Simulation summary

- Cu (#225), substitutional-interstitial V-O pair (V on the Cu site), 108-site supercell, 1.76 Å apart, sharing 3 host neighbours, O beside 3 Cu: DFT-r2SCAN magnetic moment on the V atom 1.51 Bohr magnetons, magnetic moment on the O atom 0.07 Bohr magnetons
- molybdenum silicide (MoSi2) (#139), migration of the vanadium interstitial: DFT-r2SCAN magnetic moment of V at the transition state 0 Bohr magnetons, transition-state relaxation volume 22.6 Å³, minimum V-Si distance at the transition state 2.06 Å, minimum V-Mo distance at the transition state 2.40 Å
- intermetallic NiAl (#221), vacancy-assisted vanadium migration, on Al's site, paired with a vacancy of Al: RPBE on r2SCAN geometries magnetic moment of V at the transition state 1.23 Bohr magnetons